Simulation summary

At the HSE06 level, NaTlFe2S4 (C2) shows a net magnetic moment μ of 0.00 Bohr magnetons per atom.

According to LDA, CaFeBiHfO6 (R3) (remark: not the ground state) has a net magnetic moment μ of 0.50 Bohr magnetons per atom.

According to r2SCAN+rVV10, Fe2BiSbO8 (Immm) (+0.8% uniaxial deformation along [100]) has a net magnetic moment μ of 0.00 Bohr magnetons per atom.

According to r²SCAN, Ti3RuCd2 (P4/mmm) has a net magnetic moment μ of 0.02 Bohr magnetons per atom.

At the PBEsol+SOC level, LaNiO4 (P-1) (-1% uniaxial deformation along [001]) shows a net magnetic moment μ of 0.16 Bohr magnetons per atom.

According to HSE06, MnPd5 (P-62m) (+2.25% shear strain between [1-100] and [11-20]) (remark: not the ground state) has a net magnetic moment μ of 0.99 Bohr magnetons per atom.

At the r²SCAN level, Ni2NbPO7 (Cm) (remark: not the ground state) shows a net magnetic moment μ of 0.36 Bohr magnetons per atom.

According to LDA, AgMn2TlTe4 (I-42m) has a net magnetic moment μ of 0.00 Bohr magnetons per atom.

At the BLYP level, VPd2Al (Fm-3m) (remark: not the ground state) shows a net magnetic moment μ of 0.51 Bohr magnetons per atom.

At the LDA level, VCr2Co6Al3 (Immm) shows a net magnetic moment μ of 0.67 Bohr magnetons per atom.

According to LDA, HfV2PtS8 (C2/m) has a net magnetic moment μ of 0.14 Bohr magnetons per atom.

According to LDA, FeGa (Pm-3m) has a net magnetic moment μ of 0.32 Bohr magnetons per atom.

According to MVS, CaCuF4 (P21/c) has a net magnetic moment μ of 0.17 Bohr magnetons per atom.

At the r2SCAN+rVV10 level, FePt2Ni (P4/mmm) (-1.5% uniaxial strain along [001]) shows a net magnetic moment μ of 1.29 Bohr magnetons per atom.

According to HSE06, IrNiCuAl (F-43m) (lattice fixed to that of IrPtCuAl) has a net magnetic moment μ of 0.13 Bohr magnetons per atom.

According to r²SCAN, La2FeAlO6 (I4/m) ((001) biaxial strain, ε = +3%) (remark: not the ground state; doubtful: two programs disagree under PBEsol) has a net magnetic moment μ of 0.50 Bohr magnetons per atom.